Computed values

crystal  system  method  remark  result
bare amorphous HfO2  O atom (in OH; bonded to H, and to Hf of the surface; accepting an H bond from O) of reacted H2O (split into OH (on Hf) and H (on O)), coverage 0.84 per nm²  PBEsol ΔSCF on r2SCAN+rVV10 geometries  its lab check passed, but had no case like this; one small patch, and a learned potential made the glass; other products may be lower  core-level O 1s binding energy (from the vacuum level of the adsorbate-free surface, calibrated to one measured line) 536.82 eV; core-level O 1s binding-energy shift (relative to the substrate's own line) 1.05 eV
hydroxylated α-Al2O3(0001) surface with 15.3 bridging OH groups per nm²  surface O atom (bonded to H and 2 Al, and to Al of the adsorbate; donating 2 H bonds to O; 0.1 Å above the adsorbate-free surface's top heavy atom) beside the adsorbed product of the step O-H* + AlH3(NEtMe2) → O-AlH2(NEtMe2)* + H2, adsorbed at a surface density of 0.73 × 10¹⁴ per cm²  r2SCAN ΔSCF on r2SCAN+rVV10 geometries  its lab check passed, but had no case like this; the product may have lower forms  core-level O 1s binding energy (from the vacuum level of the adsorbate-free surface, calibrated to one measured line) 536.00 eV; core-level O 1s binding-energy shift (relative to the substrate's own line) 1.76 eV; initial-state part of the O 1s shift (relative to the substrate's own line) 1.22 eV; final-state (screening) part of the O 1s shift (relative to the substrate's own line) 0.54 eV
α-cristobalite SiO2(101) with 4.9 single silanols per nm²  O atom (in C7H17HfN2O2; bonded to C and Hf; one of 2 alike) of the adsorbed product of the step O-Hf(NEtMe)3* + HCOOH → O-Hf(NEtMe)2(O2CH)* + HNEtMe (earlier: Hf(NEtMe)4 binds at O-H and loses NEtMe as HNEtMe), coverage 0.61 per nm²  PBEsol ΔSCF on r2SCAN+rVV10 geometries  its lab check passed, but had no case like this; the product may have lower forms; less sure, as electrons probably drifted into a level that the hole pulls down  core-level O 1s binding energy (from the vacuum level of the adsorbate-free surface, calibrated to one measured line) 538.47 eV; core-level O 1s binding-energy shift (relative to the substrate's own line) 0.53 eV
hydroxylated monoclinic ZrO2(-111) surface (4.5 bridging OH/nm²)  surface O atom (bonded to H and Zr, and to Zr of the adsorbate; 0.2 Å above the adsorbate-free surface's top heavy atom) beside the adsorbed product of the step (O)2Zr(NEtMe)2* + H2O → (O)2Zr(NEtMe)(OH)* + HNEtMe (earlier: Zr(NEtMe)4 binds at O-H and loses NEtMe as HNEtMe, then the grafted group loses NEtMe as HNEtMe to another O-H), adsorbed at a surface density of 0.75 × 10¹⁴ per cm²  HSE06 ΔSCF on r2SCAN+rVV10 geometries  its lab check passed, but had no case like this; the product may have lower forms  core-level O 1s binding energy (from the vacuum level of the adsorbate-free surface, calibrated to one measured line) 536.11 eV; core-level O 1s binding-energy shift (relative to the substrate's own line) 1.47 eV